First-principles data

Crystal & Case & Theory & Remark & ΔE_coads, both molecules before reaction, negative if bound [eV] & E_rxn (non-interacting reactants to non-interacting products) [eV] & Overall reaction energy at the most favourable site found (isolated reactants → isolated products) [eV] & net energy change for adsorption plus surface reaction, starting from separated reactants and excluding product desorption [eV] & Energy required to desorb the gaseous product [eV] \\
\hline
(101) surface of α-cristobalite SiO2 with 4.9 Q³ silanols per nm² & reaction O-H* + SiCl4 + pyridine → O-SiCl3* + pyridine·HCl (first ligand exchange), simulation cell of area 1.63 nm² & RPBE//r2SCAN+rVV10 & not checked against measurements & 0.04 & -0.38 & -0.40 & -0.47 & 0.08 \\